Ag substituting for one Ru atom at a depth of 2.3 Å in Ru(10-11) was studied in BEEF-vdW on rescaled rev-vdW-DF2 geometries (remark: the same calculation in rev-vdW-DF2 missed its lab check on pure metals), where its substitution energy (Ag taken from solid Ag, Ru returned to solid Ru) equals 2.23 eV and its segregation energy (from the like site 4.4 Å deep, negative if this site is favored) equals 0.37 eV.